DFT results

Q: What does PBEsol ΔSCF on r²SCAN+rVV10 geometries give for a C atom (in a molecule with no bond to the surface; bonded to 3 H and C) of intact adsorbed Si(nPr)(OMe)3 on a-SiO2 with CH3 bonded to surface Si at 4.1 groups/nm² (surface concentration Γ = 0.69 nm⁻²) (remark: not checked against measurements; one small patch, and a learned potential made the glass)?
A: The core-level C 1s binding-energy shift (relative to C bonded to 3 H and C in gaseous Si(nPr)(OMe)3) is -1.01 eV.

Q: What does PBEsol ΔSCF on r²SCAN+rVV10 geometries give for a C atom (in CH3; bonded to 3 H, and to 3 Mo of the surface) of reacted AlHMe2 (split into CH3Al (on Mo), H (on Mo) and CH3 (on Mo)) on clean Mo(110) (surface concentration Γ = 0.89 nm⁻²) (remark: not checked against measurements; other products may be lower)?
A: The core-level C 1s binding-energy shift (relative to C bonded to 3 H and Al in gaseous AlHMe2, after adding the adsorbate-free surface's work function) is -0.71 eV.

Q: What does HSE06 ΔSCF on r²SCAN+rVV10 geometries give for a C atom (bonded to 3 H and O) of intact adsorbed SiMe3(OMe) on am-HfO2 with a surface OH concentration of 6.7 per nm² (surface concentration Γ = 0.84 nm⁻²) (remark: not checked against measurements; one small patch, and a learned potential made the glass)?
A: The core-level C 1s binding-energy shift (relative to C bonded to 3 H and O in gaseous SiMe3(OMe)) is -0.93 eV.

Q: What does PBEsol ΔSCF on r²SCAN+rVV10 geometries give for a C atom (in CH3; bonded to 3 H, and to 3 Ru of the surface) of the adsorbed product of the step GaMe3 → GaMe2* + Me* on clean Ru(0001) (surface concentration Γ = 0.99 nm⁻²) (remark: not checked against measurements; the product may have lower forms)?
A: The ΔBE(C 1s) vs. C bonded to 3 H and Ga in GaMe3(g) (adsorbate-free surface work function added) is -0.26 eV.